First-principles data

Crystal	Space group	Case	Method	Result
SrZn2Sn2	P21/m	(100) surface, ending in Zn over SrZnSn	r2SCAN	perpendicular relaxation of the outermost zinc atoms away from the slab's central plane -0.34 angstrom
VAgP$_2$S$_6$	No. 13	(010) face, terminated by Ag over 2 S	r2SCAN+rVV10	perpendicular relaxation of the outermost silver atoms away from the slab's central plane -0.63 angstrom
FeCu$_2$Ba$_2$F$_{12}$	No. 2	(1$\bar{1}$0) face, terminated by F over F	r2SCAN	perpendicular relaxation of the outermost fluorine atoms away from the slab's central plane -0.41 angstrom
LiZr2(AsO4)3	R-3c	(10-14) surface, ending in O over ZrO	r2SCAN	perpendicular relaxation of the outermost oxygen atoms away from the slab's central plane -0.14 angstrom
Sn$_3$GeO$_5$	No. 4	(001) face, terminated by half a layer of Sn over Sn	r2SCAN	perpendicular relaxation of the outermost tin atoms away from the slab's central plane -0.26 angstrom
C14 Zn$_2$Ti	-	(10$\bar{1}$0) face, terminated by half a layer of Zn over 2 Zn and Ti$_2$Zn	r2SCAN	perpendicular relaxation of the outermost zinc atoms away from the slab's central plane -0.28 angstrom
Fe$_2$SrAs$_2$	No. 139	(101) face, terminated by half a layer of Sr over Fe	r2SCAN	perpendicular relaxation of the outermost strontium atoms away from the slab's central plane -0.32 angstrom
DyCl$_3$	No. 63	(010) face, terminated by Cl over 2 Cl	r2SCAN+rVV10	perpendicular relaxation of the outermost chlorine atoms away from the slab's central plane 0.02 angstrom